Simulation summary

Cu4PdMg5 [P4/mmm, tetragonal] / r²SCAN / Mg–Cu nearest-neighbor distance 2.70 Å / Mg–Pd nearest-neighbor distance 2.72 Å
Mo2MnCsO8 [C2/m, monoclinic] / r²SCAN+U / Mo–O nearest-neighbor distance 1.73 Å / Mn–O nearest-neighbor distance 1.92 Å / Cs–O nearest-neighbor distance 3.19 Å
ZnSc2La [P4/mmm, tetragonal] / r²SCAN / Sc–Zn nearest-neighbor distance 2.91 Å / dNN(La–La) 3.44 Å
C10H12N6O4S2 [P-1, triclinic] / r²SCAN+rVV10 / C–S nearest-neighbor distance 1.73 Å
Hf2ZnP [P21/m] / r²SCAN / Zn–P nearest-neighbor distance 2.43 Å / Hf–P nearest-neighbor distance 2.64 Å
DyLa2Tl3Te6 [C2/m, monoclinic] / r²SCAN+rVV10 / Dy–Te nearest-neighbor distance 3.10 Å / La–Te nearest-neighbor distance 3.22 Å / Tl–Te nearest-neighbor distance 3.43 Å
GaCu3F8 [P2_1, monoclinic] / r²SCAN+U / Ga–F nearest-neighbor distance 1.86 Å / Cu–F nearest-neighbor distance 1.91 Å
NiMg2Sr [Cmcm, orthorhombic] / r²SCAN / Mg–Ni nearest-neighbor distance 2.70 Å / Sr–Ni nearest-neighbor distance 3.17 Å
TbSmO2Te [I4mm, tetragonal] / r²SCAN / Tb–O nearest-neighbor distance 2.25 Å / Sm–O nearest-neighbor distance 2.30 Å / Sm–Te nearest-neighbor distance 3.46 Å
Tl5GeTe4Br2 [Amm2] / r²SCAN+rVV10 / Ge–Te nearest-neighbor distance 2.54 Å / Tl–Br nearest-neighbor distance 2.99 Å / Tl–Te nearest-neighbor distance 3.03 Å
Ag4RhF7 [F-43m] / r²SCAN / Rh–F nearest-neighbor distance 1.99 Å / Ag–F nearest-neighbor distance 2.30 Å
YAuSi [Pmmm] / r²SCAN / dNN(Si–Si) 2.35 Å / Au–Si nearest-neighbor distance 2.44 Å / Y–Au nearest-neighbor distance 3.06 Å
C4H9ClN2 [C2/c, monoclinic] / r²SCAN+rVV10 / H–N nearest-neighbor distance 1.02 Å / C–H nearest-neighbor distance 1.08 Å / C–N nearest-neighbor distance 1.32 Å / H–Cl nearest-neighbor distance 2.24 Å
Rb3Cs2H5 [C2/m, monoclinic] / r²SCAN+rVV10 / Rb–H nearest-neighbor distance 2.72 Å / Cs–H nearest-neighbor distance 3.16 Å
U3Ag2Se8 [P-1, triclinic] / r²SCAN+rVV10 / Ag–Se nearest-neighbor distance 2.61 Å / U–Se nearest-neighbor distance 2.72 Å
Cr2KCs2Cl7 [I4/mmm, tetragonal] / r²SCAN+U+rVV10 / Cr–Cl nearest-neighbor distance 2.45 Å / K–Cl nearest-neighbor distance 3.43 Å / Cs–Cl nearest-neighbor distance 3.47 Å
Sn2AuIrLa [P2_1/m, monoclinic] / r²SCAN / Ir–Sn nearest-neighbor distance 2.56 Å / Au–Sn nearest-neighbor distance 2.76 Å / La–Au nearest-neighbor distance 3.43 Å
TlAg2HfCl8 [P-1] / r²SCAN+rVV10 / Hf–Cl nearest-neighbor distance 2.45 Å / Ag–Cl nearest-neighbor distance 2.60 Å / Tl–Cl nearest-neighbor distance 2.67 Å
ZrBa2Se4 [I4/mmm, tetragonal] / r²SCAN+rVV10 / Zr–Se nearest-neighbor distance 2.58 Å / Ba–Se nearest-neighbor distance 3.17 Å
Co4Ge5 [P-4c2] / r²SCAN / Co–Ge nearest-neighbor distance 2.28 Å
LiCo(SO4)(OH) [P21/c] / r²SCAN+U / H–O nearest-neighbor distance 0.97 Å / S–O nearest-neighbor distance 1.47 Å / Li–O nearest-neighbor distance 1.93 Å / Co–O nearest-neighbor distance 2.04 Å
nchwaningite (Mn2SiO3(OH)2·H2O) / r²SCAN+U+rVV10 / H–O nearest-neighbor distance 0.97 Å / Si–O nearest-neighbor distance 1.61 Å / Mn–O nearest-neighbor distance 2.11 Å
ZnNi3YB [P6/mmm, hexagonal] / r²SCAN / Ni–B nearest-neighbor distance 2.01 Å / Ni–Zn nearest-neighbor distance 2.50 Å / Y–Ni nearest-neighbor distance 2.89 Å / Y–Zn nearest-neighbor distance 2.94 Å
V2NbSb [Ama2, orthorhombic] / r²SCAN / Nb–V nearest-neighbor distance 2.52 Å / dNN(V–V) 2.52 Å / V–Sb nearest-neighbor distance 2.77 Å